DFT results

diffusion of the Co self-interstitial along the coincidence interface of B20 CoSi(001) with Ru(0001), commensurate 5:15 supercell, rotated 11.6°, with Ru strained 2.5%/-1.4% by DFT (PBEsol) (remark: the same calculation in r2SCAN missed its lab check; an idealized interface; the defect's lowest form includes an antisite, and might come apart; not relaxed in its magnetic state; the interface was relaxed in a higher electronic state) -> segregation energy from the same defect in bulk CoSi (negative if bound) -2.81 eV
diffusion of the Si vacancy along the coincidence interface of B20 CoSi(001) with Ti-terminated TiN(111), 6:15 supercell match, relative rotation 0°, with the strain (1.5% and -2.4%) applied to TiN by DFT (r2SCAN) (remark: this method missed its lab check; an idealized interface; the host has moments that may be an artifact; not relaxed in its magnetic state; the interface was relaxed in a higher electronic state) -> segregation energy from the same defect in bulk CoSi (negative if bound) -0.91 eV
diffusion of the Si vacancy along the coincidence interface of B20 CoSi(001) with two sheets of graphene, matched at 4:15 surface cells, rotated by 15°, graphene strained by 0.8% and -3% by r²SCAN+rVV10 (remark: the same calculation in r2SCAN missed its lab check; an idealized interface; the host has moments that may be an artifact; the defect probably lies lower away from the interface; not relaxed in its magnetic state; the interface was relaxed in a higher electronic state) -> segregation energy from the same defect in bulk CoSi (negative if bound) -0.26 eV